Calculated properties

mullite-type Bi2Al4O9
functional: WC
remark: doubtful: it includes the strain energy of another functional's geometry
ΔH_f: -2.48 eV/atom

digallium trisulfide (No. 109)
functional: vdW-DF-cx
remark: doubtful: it includes the strain energy of another functional's geometry
ΔH_f: -0.73 eV/atom
measured: Ga2S3 (Cc): formation enthalpy -122.8 kcal/mol (298 K)

AuSb2F12 (P-1)
functional: SCAN+rVV10
remark: doubtful: it includes the strain energy of another functional's geometry
ΔH_f: -2.12 eV/atom

PbClI (P4/nmm)
functional: mBEEF
remark: doubtful: it includes the strain energy of another functional's geometry
ΔH_f: -0.96 eV/atom

magnesium bismuth fluoride (MgBi2F12) (No. 2)
functional: rVV10
ΔH_f: -2.26 eV/atom

intermetallic HfSc3Zn2Al6 (No. 160)
functional: DFT-HSE06
remark: doubtful: it includes the strain energy of another functional's geometry
ΔH_f: -0.48 eV/atom

lanthanum gold silicide (La2AuSi2) (No. 12)
functional: DFT-PBEsol
ΔH_f: -0.82 eV/atom

intermetallic TaV2Ru (No. 216)
functional: TM
remark: doubtful: it includes the strain energy of another functional's geometry
ΔH_f: -0.25 eV/atom

intermetallic Ta4MnNb5Ni2 (No. 12)
functional: PET-OMat-S (machine-learned potential)
ΔH_f: 0.05 eV/atom

intermetallic MnFe3Ni2 (No. 12)
functional: DFT-PBEsol
remark: doubtful
ΔH_f: 0.00 eV/atom

indium gallium sulfide (InGaS2) (No. 12)
functional: MACE-MPA-0+D3(BJ) (machine-learned potential)
ΔH_f: -0.65 eV/atom

BaCa3Se4 (P4/mmm)
functional: DFT-r2SCAN
ΔH_f: -2.26 eV/atom

silver manganese bromide (AgMnBr3) (No. 12)
functional: SOGGA
remark: doubtful: it includes the strain energy of another functional's geometry
ΔH_f: -0.61 eV/atom

inverse perovskite Ba3GeO (No. 62)
functional: DFT-HSE06
ΔH_f: -1.39 eV/atom

Ga3Al5P5As3 (No. 8)
functional: DFT-HSE06
ΔH_f: -0.61 eV/atom

NbWSSe3 (No. 31), two-dimensional (2D) nanosheet, layer count 1
functional: DFT (LDA)
remark: doubtful: it includes the strain energy of another functional's geometry
ΔH_f: -0.79 eV/atom